| Compound | Space group | Functional | Magnetization M [μ_B/atom] |
|---|---|---|---|
| Na₈Ta₉N₁₈ | P3̄1m | r²SCAN | 0.00 |
| TcB3O8 | P212121 | r2SCAN+rVV10 | 0.00 |